{"compound": "O-deficient, Er-doped monoclinic Hf0.5Zr0.5O2 (P21/c), 6.25% of cation sites holding Er and 1.56% of O sites empty for charge neutrality", "system": "0% biaxial strain relative to the polar phase's (001) plane, lowest-energy orientation for this phase, one Hf15Zr15Er2O63 SQS cell", "method": "LDA", "remark": "not checked against measurements", "pseudocubic lattice parameter, shortest axis [Å]": 5.011, "length of the middle pseudocubic axis [Å]": 5.206, "largest of the three pseudocubic cell lengths [Å]": 5.249}
{"compound": "beta-Si3N4", "system": "Si-site P (P_Si), charge -2, spin 1/2, about C1 symmetry, nucleus: Si with 4 N at 1.72 to 1.75 Å, 2.89 Å from the atom with the most spin, mean of 2 alike", "method": "DD-PBE0 on HSE06 geometries", "remark": "this charge is never the stable one", "site spin magnetisation (Voronoi-cell integration) [electrons]": 0.012}
{"compound": "Si(100) (2×1) reconstructed surface with every dimer atom capped by one H", "system": "reaction Si-H* + SiH3Cl → Si-SiH3* + HCl, lateral cell area: 1.18 nm²", "method": "r²SCAN+rVV10", "remark": "not checked against measurements", "ΔEr for forming the adsorbed products from the non-interacting reactants [eV]": 0.49, "overall energy change of reaction from isolated reactants to isolated products [eV]": 0.62, "reaction energy for desorption of the gaseous product [eV]": 0.13}
{"compound": "ZnO:H (P63mc, [H] = 2.6×10²¹ cm⁻³, 6.25% of O sites)", "system": "neutral dopants in a periodic supercell, lattice constants fixed at the undoped r2SCAN values, 3m site symmetry, without SOC", "method": "HSE06 on r²SCAN geometries", "remark": "not checked against measurements; another form is close in energy, and other methods may prefer it", "rigid-band Fermi level above the CBM of the pristine host at the same electron density [eV]": 1.760, "g(EF) of the undoped host in the rigid-band model at equal electron concentration [per eV per cm³]": 3.1e+21}
{"compound": "H-covered InP(110) at a coverage of 2.7 H atoms/nm², starting from the clean surface", "system": "removal of one surface atom as PH3(g), lateral cell area of 1.47 nm²", "method": "r²SCAN+rVV10", "remark": "not checked against measurements; an upper bound", "E_rem, lowest value among the sites found, any ligands sourced from the surface [eV]": 1.48}
{"compound": "freestanding anatase (I41/amd) TiO2 (110) slab with 6 cation layers", "system": "nothing adsorbed on either face", "method": "r²SCAN+rVV10", "remark": "not checked against measurements", "tensile surface stress along the 5.34 Å in-plane lattice vector (compression negative) [N/m]": -1.47, "surface stress τ transverse to the 5.34 Å unit-cell edge (τ > 0 tensile) [N/m]": 0.65, "surface shear stress magnitude along the 5.34 Å cell vector [N/m]": 0.76}
{"compound": "a Ga vacancy near the interface of Al2O3 on GaN(0001)", "system": "4.2 Å into the GaN from interface 2, the N face, (000-1), of GaN against Al2O3, at a site bonded to 4 N", "method": "HSE06", "remark": "one site in one model; this method missed its lab check", "Fermi-contact term A_iso for N-14, atom of highest spin density, q = -1 [MHz]": 18.7}
{"compound": "amorphous InGaZnO4 (cooled at 270 K/ps)", "system": "Zn atom (bonded to 3 O and 1 H; to 4 O without the defect; 1.97 Å from the defect) at an O vacancy holding one H (charge -1; as H on metal; the missing O was bonded to 1 In, 1 Ga and 2 Zn; nearest metals Ga at 1.9 Å, In at 2.2 Å, Zn at 2.2 Å, Zn at 2.7 Å and Zn at 3.6 Å)", "method": "r2SCAN", "remark": "not checked against measurements; a learned potential made the glass; it may ionize in a larger cell; metals trap two of the electrons, and in HSE06 such forms are almost never as stable as charge +1; without the cell's charged background, about 0.2 eV higher per unit of positive charge; with the core hole its sign may differ", "initial-state Zn 1s core-level binding energy shift relative to the Zn average in the defect-free film [eV]": 0.44, "ΔEB(Zn 1s, initial state) with respect to the same site in the defect-free cell [eV]": 0.57}
{"compound": "amorphous SiO2 with 4.1 OH per nm²", "system": "reaction [C4H10O2Si]H* + HfCl4 → [C4H10O2Si]HfCl3* + HCl at a full inhibitor layer of butyltrihydroxysilane (bound by Si(nBu)(OH)3 + H* → SiC4H11O2* + H2O; 2.8 per nm²), 1.45 nm² cell", "method": "HSE06-D3(BJ)//r²SCAN+rVV10", "remark": "not checked against measurements; one patch of a glass that a learned potential made; the slab has a lower form", "energy of the transition state with respect to the separated reactants [eV]": -0.83, "energy barrier with respect to the adsorbed state [eV]": 0.78, "ΔEr for forming the adsorbed products from the non-interacting reactants [eV]": -1.02, "overall energy change of reaction from isolated reactants to isolated products [eV]": -0.65}
{"compound": "a free-standing (101) film of 8 cation layers cut from polar orthorhombic (Pca21) Hf0.5Zr0.5O2", "system": "polar axis c, Hf and Zr in alternate planes, with 1 × (Cl⁻ added on the positive face and H⁺ added on the negative face) per 37 Å² cell", "method": "one-shot HSE06 on r²SCAN+rVV10 orbitals and geometries", "remark": "not checked against measurements; sensitive to the arrangement of H; the k-mesh can miss a band edge", "ionization energy I at the face with positive polarization charge [eV]": 8.03, "ionisation energy I of the surface with negative bound charge [eV]": 6.68, "electron affinity (EA) on the face with positive polarisation charge [eV]": 2.68, "EA (negative polar face) [eV]": 1.33, "calculated band-gap energy (counting any surface states) [eV]": 5.3}
{"compound": "CH2/m-ZrO2(-111) (clean surface)", "system": "intact molecule, surface coverage 0.75 nm^-2", "method": "rev-vdW-DF2//r²SCAN+rVV10", "remark": "not checked against measurements", "energy of adsorption, negative when adsorption is favorable [eV]": -3.17}
{"compound": "single nickel adatom on suspended monolayer WSe2 (1H polytype) without defects", "method": "r²SCAN+rVV10", "remark": "not checked against measurements", "penetration barrier through the sheet from the landing site [eV]": 1.43}
{"compound": "(La, Ta) co-doped monoclinic ZrO2 (P21/c) with 12.5% La and 12.5% Ta on the cation sites", "system": "unstressed, disorder represented by a single Zr24La4Ta4O64 quasirandom cell", "method": "r²SCAN+rVV10", "remark": "not checked against measurements", "pseudocubic lattice parameter, shortest axis [Å]": 5.167, "length of the middle pseudocubic axis [Å]": 5.280, "largest of the three pseudocubic cell lengths [Å]": 5.300}
{"compound": "substitutional Si on the Al site at the Σ3 (111)[1-10] symmetric tilt grain boundary of CsCl-type RuAl", "system": "lowest-energy site, one solute atom per 0.62 nm²", "method": "r2SCAN", "d_min(Si-Ru) at the Si solute [Å]": 2.40, "d_min(Si-Al) at the Si solute [Å]": 2.99, "q_Bader of the Si solute [e]": 0.64, "Voronoi atomic volume of segregated Si [Å³]": 13.8}
{"compound": "Ti3AlC(001)/a-HfO2/Ti3AlC(001) MIM structure", "system": "O atom (bonded to 1 Al at 1.85 Å and 3 Hf at 2.04 to 2.76 Å; 1.8 Å into the amorphous HfO2 from the electrode's outer plane) in a stack", "method": "r²SCAN ΔSCF", "remark": "atoms' shifts narrowly missed their lab check; one small model of the interface; the stack's own moments are left out; the oxide's binding energies are probably too high", "BE(O 1s) from the Fermi level after calibration against a single measured line [eV]": 530.83}
{"compound": "BHBr(a) → BBr(a) + H(a) on the Mo(110) facet", "method": "optB88-vdW//rev-vdW-DF2", "remark": "not checked against measurements", "ΔrE for separately adsorbed species [eV]": -0.04}
{"compound": "dissociation of aqueous [Ni(C2H3N3)(H2O)5]²⁺ into [Ni(C2H2N3)(H2O)5]⁺ and H⁺", "system": "ligand, in any protonation state: 1,2,4-triazole", "method": "ωB97M-V/C-PCM//B3LYP-D4 with no outer waters and a literature proton hydration energy", "remark": "the same calculation in ωB97M-V/SMD missed its lab check", "−log Ka at 25 °C": 3.6}
{"compound": "polar Pca2₁ phase of ZrO2 with 6.25 cat.% Al and compensating vacancies on 1.56% of O sites", "system": "(001) thin film under +1% epitaxial strain, equal biaxial, one Zr30Al2O63 SQS supercell, single-domain, Cartesian 1 along the longest lattice vector of the polar cell, 3 along +P with fluorite as the zero of polarization", "method": "r2SCAN", "remark": "not checked against measurements; the polar phase is strongly distorted", "elastic modulus C11 [GPa]": 251, "elastic modulus C22 [GPa]": 364, "elastic modulus C33 [GPa]": 373, "elastic modulus C23 [GPa]": 125, "elastic modulus C13 [GPa]": 81, "elastic modulus C12 [GPa]": 90}
{"compound": "noncentrosymmetric orthorhombic Pca2₁ polymorph of HfO2", "system": "epitaxially strained to the (101) plane of the polar phase at -3% biaxial strain, in its own lowest-energy orientation", "method": "LDA", "remark": "not checked against measurements", "calculated band-gap energy [eV]": 4.3}
{"compound": "trigonal Ta2N", "space_group": "No. 162", "system": "V_N–Cl complex, most favorable of the nonequivalent N sites, Cl in 6-fold Ta coordination, counting the cost of creating the vacancy, chemical potentials of Cl from gaseous Cl2 and of N from its elemental phase", "method": "PBEsol on rescaled r²SCAN geometries", "remark": "not checked against measurements", "dissolution energy neglecting zero-point vibrations [eV]": 5.98, "dissolution energy with r2SCAN zero-point correction [eV]": 6.03}
{"compound": "rutile cell of 8 TiO2 formula units with 2 Ti replaced with Al and 1 O atom removed", "system": "most stable configuration found, (001)-oriented film, 0% in-plane biaxial strain, Cm symmetry, axes of the ideal rutile cell, a ≤ b, monodomain, fixed strain, 0 K", "method": "r²SCAN+rVV10 with PBEsol's Born charges and ε∞", "remark": "this method missed its lab check; r2SCAN+rVV10 missed a lab check of how strain shifts anatase's soft mode; undoped rutile TiO2 comes out much too soft", "induced OOP polarization at 1 MV/cm (dielectrically softer sense) [μC/cm2]": 6.01, "energy stored per unit volume at a through-thickness field of 1 MV/cm of the softer polarity [J/cm³]": 2.99}
{"compound": "amorphous SiCN:H dielectric whose H atomic fraction is 39% (represented by Si36N22C28H54)", "system": "reaction Si-CH3 + NH3 → Si-NH2 + CH4 of one molecule with one Si-CH3 bond, averaged over 3 representative bonds", "method": "PBE0-D3(BJ) on r²SCAN+rVV10 geometries", "remark": "barely checked against measurements; the glass is a bond-switching model; probably about 0.2 eV too low, to judge by coupled cluster on molecules; at some sites it includes the molecule's move from another atom, where it may react more easily", "reaction barrier measured from the molecule's most stable state beside the bond [eV]": 1.40}
{"compound": "gaseous Ti(O)H", "system": "name: hydridooxotitanium", "method": "ωB97M-V//ωB97X-D3(BJ)", "Ti(4s) character of the attached electron's orbital at the anion's equilibrium geometry [%]": 49, "Ti(3d) character of the attached electron's orbital at the anion's equilibrium geometry [%]": 16, "H(1s) character of the attached electron's orbital at the anion's equilibrium geometry [%]": 5, "contribution from outside the free atoms' occupied shells to the extra electron's orbital in the optimised anion [%]": 27, "rms radius of the added electron's orbital at the anion equilibrium geometry [Å]": 2.3}
{"compound": "single oxygen vacancy near the interface between (100)-oriented orthorhombic Hf0.5Zr0.5O2 and the amorphous SiO2 beneath it", "system": "0.3 Å into the orthorhombic Hf0.5Zr0.5O2 from interface 1, total charge +1, reaction: H in the O vacancy → the vacancy + H on a nearby anion", "method": "HSE06", "remark": "one path at one site in one model; not checked against measurements", "forward energy barrier [eV]": 1.30, "reverse energy barrier [eV]": 0.81, "reaction energy, ΔE [eV]": 0.50}
{"compound": "aqueous cleavage of the Si-O bond of Si(OH)3-OCH3 (a cluster model of deposited SiO2) by water", "system": "microsolvated by 3 additional waters, in pure water, associative channel", "method": "PBE0-D3(BJ)/SMD//B3LYP-D4", "remark": "this method missed its lab check; the change with temperature is unreliable", "log₁₀(k_TST/s⁻¹) per bond (pure H₂O, 80 °C)": -1.1, "log₁₀(k_TST/s⁻¹) per bond (pure H₂O, 160 °C)": -0.3}
{"compound": "the gas-phase ion-pair formation e⁻ + MoOCl(OH) → MoO(OH)⁺ + Cl⁻ + e⁻", "method": "B2GP-PLYP-D3(BJ)//ωB97X-D3(BJ)", "remark": "not checked against measurements", "minimum energy thermochemically required for the reaction at 0 K [eV]": 8.70}
{"compound": "sapphire (Al2O3)", "system": "H–C complex (H_i–C_O), charge +3, atom: C with 1 H at 1.06 Å, 2 O at 1.47 to 1.51 Å and 2 Al at 2.14 to 2.25 Å, part of the defect", "method": "r²SCAN ΔSCF", "remark": "such values missed their lab check; less sure, as charge may have moved towards the hole", "C 1s core-level binding energy shift relative to substitutional C on the Al site in charge state +1 [eV]": -3.27, "final-state contribution to the C 1s core-level shift relative to C on the Al site in charge state +1 [eV]": -0.30}
{"compound": "4H-SiC", "space_group": "P63mc", "system": "N on C's site next to P on C's site, 4H polytype, charge 0, Cs symmetry, atom: the defect's N, with 4 Si as neighbours", "method": "r2SCAN", "on-site IFC along the stiffest principal axis (rest of the lattice fixed) [eV/Å²]": 24.1, "on-site force constant along the intermediate principal axis (all other atoms fixed) [eV/Å²]": 14.5, "on-site IFC (softest axis, other atoms fixed) [eV/Å²]": 12.1}
{"compound": "gaseous Hf(CH2SiMe3)Cl3", "method": "PBE0-D3(BJ)", "R(Hf-C), central atom-ligand [Å]": 2.142, "R(Hf-Cl), central atom-ligand [Å]": 2.317, "IAO charge on the central Hf [e]": 1.29, "net Bader charge on the Hf center [e]": 2.38}
{"compound": "rhombohedral AgMo6S8", "space_group": "No. 148", "system": "at the r2SCAN equilibrium geometry", "method": "r²SCAN + Boltzmann transport with a constant mean free path", "remark": "this method missed its lab check; the bands' parts of the mean Hall coefficient nearly cancel, so unequal scattering could change even its sign", "weak-field ordinary Hall coefficient at 295 K with the magnetic field along the a axis [×10⁻¹⁰ m³/C]": -0.040, "low-field ordinary RH (295 K, H ∥ c) [×10⁻¹⁰ m³/C]": -0.783, "ordinary Hall effect (OHE) coefficient averaged over orientations at 295 K (weak field, negative for electrons) [×10⁻¹⁰ m³/C]": -0.287}
{"compound": "isolated neutral Sn–Os diatomic system", "system": "unrestricted formalism, lowest electronic state obtained", "method": "scalar-relativistic LDA", "remark": "unlike r2SCAN's", "N↑ − N↓ at 0.45 Å separation": 2}
{"compound": "the gas-phase reaction TeHEt → TeH2 + C2H4", "method": "r²SCAN-D4//PBE0-D3(BJ)", "remark": "not checked against measurements", "enthalpy of activation at 298 K (one step) [kJ/mol]": 187.0}